Relaxed structures from a DFT study of Zn on Hf's site near the interface of amorphous HfO2 on amorphous InGa3Zn2O8

They can include metastable forms and reference structures, such as a clean host or a free molecule. Learned potentials proposed many of the starting structures, and made any amorphous part.

A periodic cell (Ga30Hf39In10O160Zn21, charge +1, net moment 1 μB), relaxed in r2SCAN:
260
Lattice="11 0 0 0 11 0 0 0 25.96" pbc="T T T"
Ga 0.822 4.844 0.214
O 0.604 1.327 0.374
Ga 1.803 9.339 0.552
O 4.501 5.733 0.708
O 4.27 10.979 0.671
O 0.551 8.01 0.795
O 3.451 8.444 0.905
Zn 4.749 1.878 1.006
O 10.236 5.822 0.964
In 9.714 2.425 1.101
O 7.653 9.957 1.324
Zn 7.252 0.843 1.724
O 1.812 5.499 1.691
O 7.163 5.857 1.702
Zn 7.063 7.963 1.795
In 9.757 9.822 1.83
O 1.015 10.348 1.928
Ga 1.384 1.281 2.125
Zn 5.721 4.558 2.104
Ga 4.491 9.757 2.1
O 3.137 2.017 2.185
O 6.201 2.601 2.159
Ga 0.489 6.769 2.278
O 9.033 7.791 2.312
O 0.572 3.025 2.385
O 9.317 0.849 2.482
Ga 8.879 5.581 2.517
In 3.454 6.762 2.453
O 8.868 3.7 2.562
Zn 2.619 3.834 2.703
O 5.221 8.061 2.865
O 5.753 0.039 3.007
O 1.693 7.845 3.164
O 4.234 4.9 3.368
O 3.322 10.15 3.471
Zn 7.547 2.819 3.643
O 10.569 5.787 3.567
Zn 4.035 0.992 3.702
Ga 1.485 9.649 3.732
Ga 0.165 4.063 3.894
O 10.309 9.627 3.988
O 1.164 0.74 4.059
O 8.139 6.05 4.256
In 10.08 0.784 4.508
In 9.068 7.928 4.477
Ga 6.739 10.621 4.482
O 1.9 4.268 4.568
Ga 5.449 7.847 4.72
O 7.102 8.855 4.689
O 8.012 0.957 4.937
O 3.473 6.9 4.878
O 10.243 2.95 5.034
O 6.597 3.531 5.11
Ga 3.469 5.05 5.167
O 3.685 1.921 5.286
Ga 7.216 5.17 5.532
O 1.645 9.334 5.605
O 5.876 6.393 5.726
O 5.894 0.196 6.016
In 1.909 1.167 6.021
Ga 2.775 8.026 6.138
Zn 5.053 2.876 6.171
O 9.771 7.864 6.432
O 4.597 8.665 6.37
O 10.811 0.291 6.552
Zn 0.027 9.289 6.681
Ga 7.469 1.087 6.773
Ga 10.473 3.368 6.803
O 4.059 4.496 6.846
Ga 4.758 10.347 7.144
O 7.975 5.169 7.234
O 1.07 2.59 7.319
O 10.567 5.113 7.297
Zn 5.697 7.19 7.432
O 3.056 10.989 7.426
O 9.096 2.279 7.547
O 6.308 2.3 7.578
Ga 9.149 6.593 7.606
O 2.067 7.424 7.726
O 8.318 10.73 7.796
Ga 9.942 0.602 8.206
O 7.449 7.622 8.207
Zn 0.964 5.862 8.262
In 7.726 3.595 8.63
O 0.417 9.794 8.662
O 5.777 10.396 8.679
Ga 4.219 4.641 8.772
O 4.582 6.634 8.904
Ga 7.501 9.37 8.86
Ga 2.213 10.299 8.919
Zn 1.802 2.591 9.015
Zn 5.47 1.561 9.193
O 3.817 2.814 9.161
O 10.234 6.883 9.198
O 6.038 4.594 9.528
Ga 2.889 7.357 9.466
O 2.405 5.424 9.575
O 3.488 9.153 9.607
O 1.996 0.738 9.998
O 9.947 0.988 10.033
O 7.214 1.978 10.034
Ga 10.76 8.656 10.017
O 8.989 9.299 10.126
In 6.324 6.575 10.257
O 8.917 4.123 10.374
O 6.477 8.781 10.479
Ga 9.583 5.838 10.649
O 1.378 7.807 10.61
Ga 4.951 9.889 10.57
O 4.896 0.724 10.823
O 1.188 3.104 10.752
Ga 8.347 0.876 11.004
Zn 0.522 0.411 11.154
O 8.18 6.829 11.183
In 3.318 2.005 11.254
Zn 7.2 3.412 11.448
Ga 1.871 4.781 11.4
O 3.582 4.046 11.666
O 0.009 5.297 11.654
Ga 8.008 8.76 11.691
O 4.965 6.796 11.852
O 0.108 9.58 11.861
In 10.278 3.124 11.976
O 7.775 10.623 12.213
O 4.69 9.534 12.386
O 8.32 2.088 12.463
Ga 1.161 8.021 12.508
Ga 4.707 5.128 12.571
O 6.351 4.391 12.708
O 10.94 1.266 12.799
O 2.133 6.292 12.835
O 2.792 0.899 12.929
Zn 5.7 8.07 13.177
O 1.288 3.686 13.305
O 10.6 7.385 13.384
O 7.605 8.188 13.394
Zn 10.336 10.373 13.464
Zn 3.461 10.19 13.631
O 9.715 4.187 13.756
Hf 0.265 5.499 13.844
O 2.178 8.611 14.03
Hf 7.404 0.84 14.073
Hf 1.515 1.904 14.095
O 4.404 5.257 14.399
O 5.756 2.098 14.616
Zn 6.016 4.016 14.62
Zn 8.871 7.314 14.553
Hf 3.235 6.83 14.723
O 8.909 10.648 14.751
O 4.913 8.027 14.933
O 0.551 10.804 15.038
O 6.101 10.67 15.234
O 8.467 2.098 15.319
O 1.657 5.64 15.362
O 2.951 2.418 15.494
O 7.366 5.062 15.491
O 3.348 10.604 15.527
O 10.059 5.952 15.573
O 0.324 2.23 15.723
Hf 9.108 4.038 15.736
Hf 4.617 1.112 15.997
Hf 9.935 0.831 16.101
Hf 1.628 9.469 16.117
O 7.828 7.711 16.246
Hf 6.112 8.946 16.428
O 2.701 7.66 16.603
O 10.977 8.134 16.666
O 10.947 4.142 17.042
Hf 0.665 6.219 17.047
Hf 1.786 3.025 17.125
Hf 7.034 5.9 17.386
O 5.428 7.272 17.518
O 10.156 10.411 17.523
O 5.927 1.258 17.56
O 5.408 4.436 17.583
O 8.466 4.388 17.637
Hf 9.172 8.54 17.73
O 7.521 9.775 17.795
O 9.478 1.854 17.879
O 3.497 1.976 17.89
O 2.179 10.106 17.872
O 2.147 4.863 18.015
O 4.963 9.729 17.992
Hf 3.672 8.076 18.447
O 1.029 1.775 18.514
O 8.265 6.919 18.672
Hf 5.253 2.75 18.855
Hf 9.991 3.679 18.857
O 6.031 4.785 18.919
O 10.726 5.806 18.886
O 1.638 7.55 18.993
Hf 6.399 10.914 19.188
Hf 2.649 0.531 19.286
Hf 10.058 0.453 19.26
O 10.124 8.494 19.526
O 3.797 6.449 19.729
O 6.921 2.089 19.825
Hf 1.713 5.652 19.902
O 4.612 0.943 19.968
O 3.225 9.442 20.103
O 8.345 10.789 20.092
O 8.761 4.543 20.193
O 0.779 10.832 20.182
O 0.662 3.928 20.289
Hf 9.422 6.506 20.412
O 9.814 2.112 20.478
O 4.332 3.505 20.494
Hf 0.95 8.804 20.521
O 6.122 9.769 20.924
O 2.365 1.712 21.095
Hf 7.632 3.24 21.315
Hf 4.572 5.39 21.338
O 0.353 6.831 21.267
O 8.041 7.704 21.304
Hf 0.534 2.336 21.527
O 6.568 4.941 21.776
O 2.533 5.553 21.775
Hf 8.093 9.642 21.806
Hf 4.334 9.094 21.863
O 10.251 9.514 21.924
Hf 4.183 2.047 22.044
O 5.248 7.224 22.052
O 2.256 8.444 22.166
O 9.065 5.656 22.419
O 4.198 0.001 22.526
O 6.199 2.186 22.531
Hf 7.213 6.672 22.907
O 8.675 2.811 22.987
O 4.175 4.001 22.96
O 0.43 3.499 23.131
Hf 1.564 6.782 23.098
O 0.419 0.943 23.216
O 7.21 8.687 23.489
O 8.644 10.766 23.5
Hf 10.634 10.171 23.745
Hf 9.601 4.416 23.909
O 3.133 1.731 24.03
O 0.251 8.207 23.959
O 4.265 8.954 24.017
Hf 7.08 2.197 24.433
O 5.777 5.954 24.424
O 3.074 6.375 24.392
O 0.273 5.798 24.534
Hf 3.892 10.879 24.574
O 6.046 0.305 24.689
Hf 1.224 2.195 24.662
O 8.481 6.513 24.687
Hf 4.098 4.483 24.866
O 1.902 10.281 24.953
O 7.978 3.93 25.088
Hf 7.468 9.95 25.155
Hf 4.621 7.465 25.325
O 5.382 2.991 25.424
Hf 10.148 7.368 25.419
O 10.633 3.494 25.533
O 2.286 3.823 25.503
O 9.576 9.419 25.53
Zn 7.156 5.509 25.799
O 8.187 1.27 25.901
O 6.293 8.352 25.954

A periodic cell (Ga30Hf39In10O160Zn21, charge -2), relaxed in r2SCAN:
260
Lattice="11 0 0 0 11 0 0 0 25.96" pbc="T T T"
O 6.212 8.438 0.035
Ga 0.844 4.853 0.157
O 0.625 1.349 0.391
Ga 1.786 9.373 0.55
O 4.273 10.998 0.667
O 4.489 5.755 0.757
O 10.252 5.845 0.939
O 0.449 8.119 0.851
O 3.41 8.462 0.923
Zn 4.765 1.898 0.963
In 9.739 2.445 1.087
O 7.694 9.977 1.31
Zn 7.279 0.865 1.69
O 1.806 5.523 1.652
O 7.163 5.858 1.69
Zn 7.059 7.975 1.77
In 9.784 9.809 1.807
O 1.054 10.386 1.95
Ga 1.406 1.304 2.135
O 6.205 2.627 2.132
Zn 5.684 4.582 2.054
Ga 4.495 9.773 2.086
O 3.158 2.042 2.177
Ga 0.491 6.783 2.253
O 8.995 7.784 2.337
O 0.587 3.044 2.39
O 9.347 0.862 2.465
O 8.892 3.731 2.549
Ga 8.876 5.621 2.514
In 3.455 6.77 2.469
Zn 2.612 3.858 2.685
O 5.222 8.081 2.871
O 5.771 0.061 2.978
O 1.698 7.852 3.154
O 4.227 4.899 3.376
O 3.348 10.169 3.483
Zn 7.538 2.875 3.609
O 10.574 5.811 3.551
Zn 4.059 1.019 3.698
Ga 1.507 9.661 3.734
Ga 0.151 4.083 3.888
O 10.314 9.638 3.966
O 1.179 0.766 4.073
O 8.153 6.054 4.273
In 10.09 0.796 4.5
In 9.065 7.946 4.487
Ga 6.748 10.646 4.459
O 1.886 4.294 4.556
Ga 5.452 7.872 4.728
O 7.105 8.882 4.692
O 8.024 0.969 4.928
O 3.471 6.902 4.878
O 10.24 2.972 5.036
O 6.593 3.558 5.086
Ga 3.462 5.049 5.165
O 3.684 1.978 5.264
Ga 7.22 5.183 5.549
O 1.639 9.317 5.595
O 5.892 6.421 5.733
O 5.869 0.235 5.966
In 1.917 1.224 6.029
Ga 2.775 8.023 6.147
Zn 5.064 2.899 6.182
O 9.792 7.875 6.427
O 4.591 8.68 6.353
O 10.832 0.315 6.547
Zn 0.038 9.306 6.699
Ga 7.461 1.093 6.764
Ga 10.462 3.401 6.81
O 4.063 4.523 6.837
Ga 4.764 10.366 7.126
O 7.987 5.172 7.244
O 1.067 2.635 7.322
O 10.576 5.146 7.295
O 3.053 0.004 7.398
Zn 5.704 7.207 7.45
O 6.329 2.318 7.561
O 9.106 2.306 7.556
Ga 9.139 6.624 7.62
O 2.058 7.427 7.726
O 8.339 10.742 7.753
Ga 9.943 0.627 8.199
O 7.471 7.659 8.151
Zn 0.946 5.878 8.321
O 5.822 10.405 8.606
In 7.717 3.604 8.67
O 0.419 9.802 8.659
Ga 4.204 4.665 8.782
Ga 7.474 9.395 8.837
O 4.566 6.661 8.899
Ga 2.22 10.331 8.913
Zn 1.786 2.656 9.034
O 3.784 2.862 9.138
Zn 5.477 1.557 9.182
O 10.238 6.903 9.208
O 6.02 4.622 9.505
Ga 2.878 7.387 9.474
O 2.401 5.456 9.614
O 3.494 9.178 9.569
O 1.962 0.775 9.969
O 9.94 0.99 10.023
Ga 10.74 8.692 10.036
O 7.205 2.039 10.071
O 8.957 9.33 10.11
In 6.284 6.573 10.295
O 8.912 4.143 10.398
O 6.427 8.78 10.442
O 1.374 7.84 10.616
Ga 9.578 5.852 10.672
Ga 4.903 9.884 10.677
O 4.839 0.706 10.758
O 1.184 3.143 10.778
Ga 8.334 0.908 10.999
O 8.166 6.855 11.13
Zn 0.518 0.439 11.158
In 3.33 2.006 11.236
Ga 1.898 4.799 11.471
Zn 7.243 3.439 11.555
O 3.601 4.02 11.717
O 10.992 5.311 11.689
Ga 7.943 8.809 11.666
O 0.085 9.592 11.847
O 5.001 6.649 11.913
In 10.298 3.144 12.041
O 7.667 10.669 12.169
O 4.578 9.383 12.391
O 8.399 2.078 12.479
Ga 1.162 8.03 12.52
Ga 4.811 4.994 12.669
O 10.983 1.272 12.815
O 2.105 6.295 12.838
O 2.804 0.9 12.915
O 6.401 4.229 12.947
Zn 5.689 8.012 13.209
O 1.268 3.696 13.341
O 7.596 8.201 13.338
O 10.598 7.402 13.401
Zn 10.335 10.396 13.458
Zn 3.507 10.195 13.653
O 9.689 4.208 13.811
Hf 0.236 5.509 13.889
Hf 7.385 0.9 14.089
Hf 1.569 1.905 14.113
O 2.152 8.601 14.053
O 4.334 5.225 14.439
Zn 8.905 7.432 14.517
O 5.74 2.067 14.653
Hf 3.232 6.834 14.723
O 8.899 10.712 14.705
O 4.91 7.993 14.981
O 0.519 10.747 15.03
Zn 5.793 4.015 15.089
O 8.472 2.151 15.348
O 6.127 10.647 15.271
O 1.645 5.651 15.374
O 2.996 2.453 15.485
O 3.317 10.629 15.523
O 10.052 5.974 15.619
O 7.304 5.178 15.697
O 0.426 2.134 15.776
Hf 8.983 4.157 15.787
Hf 4.631 1.094 16.037
Hf 9.927 0.844 16.093
O 7.961 7.989 16.103
Hf 1.608 9.444 16.113
Hf 6.158 8.894 16.416
O 2.723 7.646 16.608
O 0.019 8.114 16.707
O 10.941 4.111 17.037
Hf 1.821 2.998 17.131
O 5.443 3.99 17.145
Hf 0.67 6.199 17.074
O 10.095 10.372 17.485
O 5.921 1.201 17.599
O 5.487 7.189 17.559
Hf 9.121 8.482 17.715
O 8.432 4.238 17.768
Hf 6.767 5.548 17.757
O 9.507 1.803 17.886
O 3.482 1.897 17.881
O 7.487 9.698 17.918
O 2.149 10.085 17.877
O 2.171 4.833 18.012
O 4.945 9.687 17.973
Hf 3.705 8.055 18.421
O 1.043 1.794 18.568
O 8.254 6.832 18.649
Hf 5.259 2.846 18.782
Hf 10.052 3.626 18.867
O 10.762 5.757 18.914
O 1.667 7.503 18.998
Hf 10.044 0.385 19.242
Hf 6.378 10.933 19.195
Hf 2.657 0.502 19.274
O 10.136 8.446 19.538
O 6.16 4.696 19.551
O 3.856 6.419 19.66
O 6.899 2.066 19.787
Hf 1.78 5.606 19.911
O 4.595 0.92 19.995
O 3.239 9.396 20.097
O 8.334 10.801 20.123
O 0.765 10.776 20.163
O 0.742 3.892 20.334
O 8.912 4.522 20.319
O 9.867 2.057 20.434
O 4.138 3.451 20.425
Hf 9.44 6.522 20.406
Hf 0.975 8.765 20.488
O 6.11 9.75 20.928
O 2.347 1.565 21.134
Hf 7.536 3.319 21.206
Hf 4.739 5.318 21.178
O 0.388 6.796 21.271
O 8.031 7.7 21.32
Hf 0.551 2.271 21.492
O 2.652 5.615 21.749
Hf 8.062 9.647 21.797
Hf 4.35 9.052 21.851
O 10.224 9.483 21.93
Hf 4.189 2.001 21.962
O 5.266 7.192 22.018
O 6.613 4.928 22.056
O 2.255 8.457 22.164
O 6.194 2.154 22.488
O 9.115 5.776 22.54
O 4.223 10.964 22.53
O 8.663 2.819 22.866
O 4.208 3.966 22.898
Hf 7.213 6.71 22.959
O 0.48 3.456 23.108
Hf 1.604 6.777 23.057
O 0.404 0.933 23.232
O 7.11 8.754 23.474
O 8.628 10.782 23.49
Hf 10.621 10.159 23.723
Hf 9.668 4.328 23.787
O 3.156 1.715 24.025
O 0.308 8.22 23.974
O 4.234 8.925 24.023
Hf 7.096 2.228 24.361
O 3.062 6.358 24.421
O 0.276 5.797 24.499
O 5.753 5.979 24.484
Hf 3.917 10.867 24.554
O 6.061 0.339 24.7
Hf 1.261 2.164 24.655
Hf 4.118 4.487 24.765
O 8.371 6.764 24.797
O 8.021 3.982 24.982
O 1.912 10.32 24.963
Hf 7.468 9.956 25.134
O 5.42 3.029 25.395
Hf 10.158 7.364 25.382
Hf 4.59 7.462 25.359
O 10.651 3.498 25.503
O 2.31 3.821 25.468
O 9.578 9.445 25.496
Zn 7.201 5.503 25.786
O 8.197 1.345 25.884

A periodic cell (Ga30Hf39In10O160Zn21), relaxed in r2SCAN:
260
Lattice="11 0 0 0 11 0 0 0 25.96" pbc="T T T"
Ga 0.84 4.831 0.191
O 0.6 1.309 0.398
Ga 1.808 9.32 0.555
O 4.502 5.721 0.72
O 0.592 7.956 0.747
O 4.288 10.971 0.656
O 10.234 5.805 0.946
O 3.462 8.44 0.912
Zn 4.744 1.879 0.979
In 9.702 2.422 1.091
O 7.649 9.949 1.331
Zn 7.243 0.845 1.714
O 1.812 5.48 1.68
O 7.182 5.856 1.674
Zn 7.069 7.954 1.802
In 9.747 9.826 1.843
O 0.996 10.319 1.927
Ga 1.379 1.272 2.141
O 6.193 2.607 2.134
Zn 5.708 4.568 2.074
Ga 4.497 9.759 2.097
O 3.136 2.009 2.173
Ga 0.489 6.753 2.258
O 9.055 7.79 2.308
O 0.566 3.016 2.391
O 9.308 0.854 2.48
Ga 8.88 5.569 2.52
In 3.454 6.755 2.46
O 8.853 3.692 2.55
Zn 2.628 3.827 2.697
O 5.227 8.063 2.868
O 5.753 0.046 3.006
O 1.685 7.836 3.148
O 4.239 4.899 3.367
O 3.314 10.158 3.454
Zn 7.522 2.831 3.636
O 10.569 5.776 3.553
Zn 4.041 0.997 3.705
Ga 1.481 9.639 3.732
Ga 0.176 4.06 3.898
O 10.298 9.639 3.994
O 1.163 0.737 4.055
O 8.136 6.053 4.251
In 10.078 0.798 4.515
In 9.071 7.929 4.481
Ga 6.744 10.635 4.483
O 1.909 4.277 4.558
Ga 5.455 7.857 4.727
O 7.111 8.868 4.679
O 8.012 0.975 4.938
O 3.479 6.902 4.873
O 10.247 2.964 5.044
O 6.578 3.556 5.092
Ga 3.481 5.049 5.167
O 3.683 1.956 5.271
Ga 7.223 5.175 5.546
O 1.64 9.316 5.595
O 5.898 6.415 5.74
O 5.884 0.221 6
In 1.914 1.196 6.021
Ga 2.784 8.026 6.144
Zn 5.059 2.882 6.194
O 9.79 7.865 6.426
O 4.601 8.677 6.357
O 10.829 0.31 6.546
Zn 0.031 9.304 6.688
Ga 7.467 1.095 6.782
Ga 10.472 3.393 6.817
O 4.071 4.518 6.845
O 7.994 5.167 7.243
Ga 4.773 10.355 7.151
O 1.074 2.615 7.316
O 10.583 5.135 7.318
Zn 5.721 7.216 7.447
O 3.061 10.995 7.399
O 6.333 2.318 7.58
O 9.111 2.305 7.568
Ga 9.15 6.614 7.618
O 2.071 7.433 7.729
O 8.343 10.745 7.782
Ga 9.954 0.628 8.207
O 7.478 7.648 8.191
Zn 0.969 5.88 8.307
O 5.821 10.395 8.645
In 7.726 3.607 8.681
O 0.42 9.823 8.661
Ga 4.239 4.676 8.783
O 4.59 6.666 8.905
Ga 7.49 9.394 8.861
Ga 2.229 10.329 8.91
Zn 1.835 2.645 9.004
Zn 5.493 1.565 9.206
O 3.815 2.876 9.159
O 10.251 6.915 9.201
O 6.049 4.63 9.539
Ga 2.897 7.396 9.468
O 2.427 5.471 9.617
O 3.505 9.182 9.579
O 1.997 0.779 9.966
O 9.945 1.018 10.035
Ga 10.752 8.692 10.02
O 7.211 2.068 10.105
O 8.979 9.332 10.136
In 6.312 6.593 10.288
O 8.936 4.156 10.422
O 6.455 8.787 10.477
O 1.384 7.862 10.617
Ga 9.607 5.875 10.665
Ga 4.923 9.895 10.668
O 4.871 0.72 10.8
O 1.221 3.149 10.75
Ga 8.335 0.917 11.009
Zn 0.541 0.435 11.124
In 3.352 2.02 11.241
O 8.191 6.851 11.166
Ga 1.946 4.802 11.436
Zn 7.252 3.463 11.608
O 0.054 5.343 11.649
O 3.643 4.035 11.741
Ga 7.976 8.787 11.69
In 10.32 3.148 11.918
O 5.059 6.645 11.94
O 0.111 9.624 11.864
O 7.707 10.662 12.194
O 4.586 9.391 12.389
O 8.39 2.077 12.501
Ga 1.181 8.081 12.507
Ga 4.851 5.002 12.706
O 10.957 1.287 12.767
O 2.762 0.922 12.913
O 2.15 6.338 12.855
O 6.433 4.229 13.054
Zn 5.707 8.035 13.211
O 1.31 3.72 13.301
O 10.618 7.434 13.387
O 7.62 8.208 13.379
Zn 10.308 10.444 13.422
Zn 3.496 10.227 13.613
O 9.745 4.22 13.711
Hf 0.3 5.559 13.817
Hf 7.368 0.867 14.058
Hf 1.494 1.921 14.07
O 2.132 8.643 14.068
O 4.374 5.241 14.487
O 5.687 2.012 14.64
Zn 8.934 7.428 14.552
Hf 3.24 6.839 14.723
O 8.909 10.672 14.716
O 4.902 8.002 14.986
Zn 5.784 3.93 15.114
O 0.547 10.914 15.084
O 8.438 2.086 15.322
O 6.13 10.644 15.289
O 1.667 5.626 15.385
O 2.894 2.368 15.501
O 3.344 10.58 15.515
O 0.144 2.383 15.616
O 10.118 5.926 15.561
Hf 9.427 3.883 15.657
O 7.521 4.901 15.779
Hf 9.895 0.817 16.09
Hf 4.614 1.062 16.054
O 7.879 7.912 16.138
Hf 1.615 9.489 16.071
Hf 6.115 8.932 16.415
O 2.632 7.658 16.609
O 10.946 8.168 16.663
Hf 0.682 6.292 17.041
Hf 1.84 3.08 17.107
O 5.38 4.077 17.123
O 10.939 4.174 17.107
O 8.057 4.43 17.118
O 10.018 10.421 17.535
O 5.905 1.254 17.611
O 5.332 7.277 17.566
Hf 9.064 8.501 17.723
O 9.468 1.949 17.884
O 3.45 1.951 17.9
Hf 6.547 5.721 17.858
O 7.442 9.711 17.931
O 2.149 10.113 17.852
O 2.176 4.862 18.041
O 4.902 9.771 17.971
Hf 3.583 8.183 18.446
O 0.981 1.91 18.512
O 8.167 6.832 18.636
Hf 5.226 2.9 18.776
O 10.78 5.764 18.908
Hf 10.293 3.618 18.983
O 1.58 7.579 18.992
Hf 6.329 10.968 19.22
Hf 2.628 0.534 19.291
Hf 9.953 0.476 19.254
O 5.964 4.88 19.505
O 10.055 8.404 19.535
O 3.76 6.559 19.729
O 6.865 2.159 19.804
O 8.737 4.46 19.898
Hf 1.764 5.696 19.926
O 4.574 0.935 19.992
O 3.17 9.494 20.111
O 0.685 10.826 20.101
O 8.291 10.845 20.153
Hf 9.395 6.455 20.34
O 4.124 3.454 20.432
O 0.744 3.909 20.399
O 9.849 2.115 20.52
Hf 0.867 8.805 20.535
O 6.099 9.73 20.945
O 2.324 1.581 21.129
Hf 4.677 5.324 21.209
Hf 7.651 3.284 21.27
O 0.347 6.802 21.269
O 8.067 7.659 21.328
Hf 0.541 2.247 21.608
O 2.606 5.585 21.764
Hf 8.054 9.61 21.814
Hf 4.313 9.044 21.86
O 10.242 9.503 21.917
Hf 4.199 2.008 21.979
O 6.585 4.863 21.977
O 5.279 7.174 22.031
O 2.228 8.44 22.149
O 9.066 5.478 22.263
O 6.213 2.135 22.473
O 4.187 10.954 22.515
O 4.205 3.962 22.905
Hf 7.208 6.627 22.896
O 8.676 2.77 22.959
Hf 1.589 6.755 23.078
O 0.465 3.456 23.164
O 0.41 0.905 23.258
O 7.218 8.654 23.508
O 8.637 10.736 23.5
Hf 10.617 10.132 23.755
Hf 9.602 4.382 23.881
O 0.244 8.18 23.943
O 3.137 1.701 24.021
O 4.263 8.911 24.007
Hf 7.084 2.161 24.381
O 3.084 6.353 24.398
O 0.285 5.771 24.507
O 5.789 5.938 24.455
O 8.542 6.4 24.588
Hf 3.897 10.851 24.553
O 6.042 0.279 24.655
Hf 1.25 2.167 24.696
Hf 4.118 4.461 24.795
O 1.903 10.263 24.958
O 8.003 3.87 25.085
Hf 7.462 9.939 25.162
Hf 4.626 7.437 25.343
O 5.395 2.974 25.384
Hf 10.155 7.336 25.404
O 10.644 3.476 25.529
O 2.31 3.804 25.491
O 9.568 9.375 25.532
Zn 7.189 5.454 25.783
O 8.176 1.228 25.879
O 6.302 8.337 25.956
